Computed values

We ran PBE on an isolated sheet of Ni2Cl3Br (C2/m) (2 ML) and found that its net magnetization is 0.67 μB/atom.
When the (10-10) surface of NiPt (R-3m) (5.4 Å film) is calculated with PBEsol, the net magnetization is 0.58 μB/atom.
When a (0001) film of Fe3Ni2 (about 8 Å thick ({111} on the underlying cubic axes), with W for the outermost Fe) is calculated with WC, the net magnetization is 0.78 μB/atom.
When a (11-20)-oriented CoZn surface (P-6m2) (3.8 Å thick film) is calculated with PBEsol, the net magnetization is 0.71 μB/atom.
When the (100) surface of BaCuCoAs2 (I-4m2) (4.1 Å film) is calculated with PBE, the net magnetization is 0.03 μB/atom.
When the (110) surface of Cs2TlFeF6 (Fm-3m) (9.9 Å film) is calculated with PBE, the net magnetization is 0.50 μB/atom.
When MoFe2B4 (Immm) is calculated with r²SCAN, the net magnetization is 0.29 μB/atom.
We ran PBEsol on a (110)-oriented CoAgAl2 surface (P4mm) (9.0 Å thick film) and found that its net magnetization is 0.10 μB/atom.
When a (111) film of Zr (about 10 Å thick, with Ti for the outermost Zr) is calculated with PBEsol, the net magnetization is 0.52 μB/atom.
We ran PBEsol on a (001)-oriented CoPt surface (Pmma) (13.7 Å thick film) and found that its net magnetization is 1.18 μB/atom.
We ran WC on a slab model of the (010) surface of iron monoboride (approx. thickness 7 Å, Mn instead of the outermost Fe) and found that its net magnetization is 0.84 μB/atom.
When a (010)-oriented FeCoNi surface (Imm2) (7.0 Å thick film) is calculated with PBEsol, the net magnetization is 1.69 μB/atom.
We ran r2SCAN+rVV10 on a slab model of the (001) surface of niobium (approx. thickness 12 Å, Fe instead of the outermost Nb) (remark: doubtful) and found that its net magnetization is 0.64 μB/atom.
We ran RPBE on a (001)-oriented fcc cobalt surface (8.7 Å thick film) and found that its net magnetization is 1.70 μB/atom.
When a (11-20)-oriented LiCrPBr surface (P3m1) (7.0 Å thick film) is calculated with PBEsol, the net magnetization is 0.75 μB/atom.
We ran PBE on a (10-10)-oriented RhCo2 surface (P-3m1) (11.3 Å thick film) and found that its net magnetization is 1.39 μB/atom.